crystal	system	method	remark	result
rhenium cluster containing 4 atoms, supported on titanium(0001)	unreacted on the surface	r2SCAN+rVV10	this method missed its lab check; the slab's magnetism may be an artefact	relative energy of the upright or heaped isomer with respect to the flat-lying isomer 2.10 eV
bare β-Ga2O3(010)	surface O atom (bonded to 2 Ga, and to Al of the adsorbate; 0.4 Å above the adsorbate-free surface's top heavy atom) beside reacted AlMe2Cl (split into CH3AlCl (on Ga and O) and CH3 (on Ga)), coverage 0.73 per nm²	r2SCAN ΔSCF on r2SCAN+rVV10 geometries	its lab check passed, but had no case like this; the surface is metastable, as it has a lower form; other products may be lower	O 1s core-level binding energy (CLBE, from the surface's pre-adsorption vacuum level, aligned to one measured peak) 537.79 eV; ΔE_B(O 1s) relative to the substrate line 1.45 eV; initial-state component of the O 1s binding energy shift with respect to the substrate line 1.34 eV; final-state contribution to the O 1s core-level shift relative to the substrate peak 0.11 eV
a-In–Ga–Zn–O with cation ratio In:Ga:Zn = 3:2:1	O atom (bonded to 2 In and 1 Ga; 3.79 Å from the defect) at an O vacancy holding one H (charge -1; as H on metal; the missing O was bonded to 2 In, 1 Ga and 1 Zn; nearest metals Ga at 1.9 Å, Zn at 2.1 Å, In at 2.2 Å, In at 2.4 Å and In at 3.6 Å)	DFT (r2SCAN)	not checked against measurements; a learned potential made the glass; it may ionize in a larger cell; metals trap two of the electrons, and in HSE06 such forms are almost never as stable as charge +1; without the cell's charged background, about 0.2 eV higher per unit of positive charge; with the core hole its sign may differ	initial-state contribution to the O 1s binding energy shift from the average over O atoms in the defect-free film -0.08 eV; O 1s binding energy shift in the initial-state approximation, relative to the same atom without the defect -0.04 eV
(0001)-oriented β-Si3N4 with 6.0 NH2 and 6.0 NH surface species per nm²	band of the symmetric Hf-N stretch of NH2 bonded to Hf (one mode per cell) at the reacting site after the step N-Hf(NH2)(NEtMe)2* + NH3 → N-Hf(NH2)2(NEtMe)* + HNEtMe (earlier: Hf(NEtMe)4 binds at N-H and loses NEtMe as HNEtMe, then NH3 replaces the grafted group's NEtMe with NH2, releasing HNEtMe), cell covering 1.5 square nanometres	DFT (PBEsol)	not checked against measurements; the product may have lower forms; less sure, as it couples to atoms that were held; rough, from few k-points	IR intensity per cell summed over both in-plane directions 140 km/mol
Ti(CH3)Cl3* + SiI3* → Ti(CH3)Cl2* + SiClI3* step on the (0001) surface of Ti5Si3 with mixed Si/Ti termination	-	harmonic transition-state theory on r2SCAN+rVV10//rev-vdW-DF2	the same calculation in rev-vdW-DF2 missed its lab check on barriers; run without spin, with rev-vdW-DF2's change with spin added; the program warned about an electronic state; an adsorbed state has a lower form, perhaps behind a barrier; a pose with a barely broken bond is lower; only an estimate, as no saddle converged	log10 of the reverse rate coefficient in s⁻¹ per surface site at 300 °C, for unit coverages of the reacting species 10.6
initially bare Al(110), then modified (added O: 1.1 per nm²)	recoil ejection of O from the surface, kick along the outward normal to the O atom, which has 3 O-Al bonds to the surface and is outermost, 0.90 nm² cell at 0 K, one trajectory after a recoil of 9.075 eV	r2SCAN molecular dynamics	-	pull-back force on O at 64.16 fs 0.52 eV/Å; pull-back force on O at 82.97 fs 0.24 eV/Å
ZnSe (F-43m) with Cl on 6.25% of the Se sites (1.4×10²¹ cm⁻³)	periodic array of neutral dopants, at the undoped r2SCAN lattice, no spin-orbit coupling	DFT (r2SCAN)	the same calculation in HSE06 missed its lab check	optical band gap widening of the undoped host with the same number of electrons in the rigid-band model 1.477 eV; rigid-band electron optical effective mass of the undoped host at equal carrier density 0.409 mₑ; unscreened ħω_p (undoped host, rigid bands, same electron concentration) 2.15 eV
α-cristobalite SiO2(101) surface with a single-silanol density of 4.9 nm⁻²	reaction O-Ni(acac)* + N2H4 → O-Ni(NHNH2)* + Hacac (co-reactant's ligand exchange; following O-H* + Ni(acac)2 → O-Ni(acac)* + Hacac; the grafted Ni is bonded to one O and one OH of the surface), cell cross-section 1.63 nm² parallel to the surface	RPBE//r2SCAN+rVV10	r2SCAN+rVV10 missed its lab check on barriers; a spin crossing wasn't calculated	energy barrier from a local minimum to a saddle point, largest along the path 1.18 eV; saddle-point energy relative to the separated reactants 0.25 eV; E_rev‡, largest minimum-to-saddle rise 0.18 eV; overall barrier height, largest energy difference between any state and a later, higher one, counting desorption 1.18 eV